silver subfluoride (Ag2F) in P-3m1, #164, dilute Te solute / r²SCAN (remark: it replaces Ag; with a chemical potential of -0.2 eV for the replaced atom) / heat of solution with respect to the pure elemental solute: 0.06 eV
Mn3Al9Si in P63/mmc, dilute B solute on Si's site / r²SCAN (remark: with a chemical potential of -0.37 eV for the replaced atom) / heat of solution with respect to the pure elemental solute: 0.86 eV
CrB-type tantalum monoboride, dilute Zn solute / r²SCAN (remark: it replaces B; with a chemical potential of -1.6 eV for the replaced atom) / heat of solution with respect to the pure elemental solute: 1.43 eV
ordered TiGe0.5Si1.5 in C2221, #20, dilute As solute / r²SCAN (remark: it replaces Ge; with a chemical potential of 0.0 eV for the replaced atom) / heat of solution with respect to the pure elemental solute: -0.34 eV